{"formula": "InP", "case": "(Mg_In–Si_In) defect complex, charge 0, atom: P with 1 Si at 2.27 Å, 1 Mg at 2.58 Å and 2 In at 2.60 Å, 2.3 Å from the defect", "xc": "HSE06 ΔSCF on r2SCAN geometries", "remark": "such values missed their lab check, which had only other elements; one k-point can split like atoms by about 0.3 eV", "P 2p core-level shift relative to the perfect crystal [eV]": 0.14}
{"formula": "Ge", "case": "(P_Ge–S_Ge) defect complex, at the measured lattice, charge +1, atom: P with 3 Ge at 2.34 to 2.35 Å, part of the defect", "xc": "r2SCAN ΔSCF", "remark": "such values missed their lab check, which had only other elements; one k-point can split like atoms by about 0.3 eV", "ΔE_B(P 2p) relative to P_Ge (q = +1) [eV]": -1.15, "initial-state P 2p binding-energy shift with respect to the P_Ge defect with charge +1 [eV]": -1.29, "final-state contribution to the P 2p core-level shift relative to P on the Ge site in charge state +1 [eV]": 0.14}
{"formula": "GaP", "case": "(Cd_Ga–O_P) defect complex, charge 0, atom: P with 3 Ga at 2.32 to 2.35 Å and 1 Cd at 2.50 Å, 2.5 Å from the defect", "xc": "r2SCAN ΔSCF", "remark": "such values missed their lab check, which had only other elements; one k-point can split like atoms by about 0.3 eV", "P 2p core-level shift relative to the perfect crystal [eV]": -0.39, "initial-state P 2p binding-energy shift with respect to the pristine crystal [eV]": -0.39, "screening contribution to the P 2p binding-energy shift with respect to the pristine crystal [eV]": 0.00}